Simulation summary

According to SevenNet-0 (machine-learned potential), CuRh2Zr3 in P4/mmm has an enthalpy of formation of -0.5 eV per atom.

At the DFT-LDA level, GaInO4Zn in R3m (remark: doubtful: it includes the strain energy of another functional's geometry) shows an enthalpy of formation of -1.9 eV per atom.

According to RPA@r²SCAN, InPtTi in P6_3/mmc has an enthalpy of formation of -0.6 eV per atom.

At the DFT (r2SCAN) level, O6RuSrTe in P-31m shows an enthalpy of formation of -1.6 eV per atom.

At the DFT-LDA level, Al2Nb2TaW3 in C2 (remark: doubtful: it includes the strain energy of another functional's geometry) shows an enthalpy of formation of -0.1 eV per atom.

According to RPA@r²SCAN, GaB2NSb2 in P3m1 has an enthalpy of formation of 0.1 eV per atom.

According to MS-B86bl, CSn in P-4m2 has an enthalpy of formation of 1.2 eV per atom.

At the r²SCAN+D3(BJ) level, Hf2ReS5Te in Cm shows an enthalpy of formation of -1.2 eV per atom.

According to DFT (PBEsol), CoGe8IrPd2 in C2 has an enthalpy of formation of -0.3 eV per atom.

At the WC level, Ge3O8Pb in C2/m (remark: doubtful: it includes the strain energy of another functional's geometry) shows an enthalpy of formation of -1.5 eV per atom.

According to GAM, Co5Cu in P-6m2 (remark: doubtful: it includes the strain energy of another functional's geometry) has an enthalpy of formation of 0.1 eV per atom.

At the rev-vdW-DF2 level, S6VW2 in Cm shows an enthalpy of formation of -1.0 eV per atom.

According to DFT (PBEsol), Pb2MgZnS4 in Pm has an enthalpy of formation of -0.7 eV per atom.

At the PET-OMat-S (machine-learned potential) level, AlPd4 in I4/m shows an enthalpy of formation of -0.5 eV per atom.

At the BEEF-vdW level, PrAg2Ga2 in I4/mmm shows an enthalpy of formation of -0.3 eV per atom.

At the vdW-DF2 level, IInY in P-3m1 shows an enthalpy of formation of -0.9 eV per atom.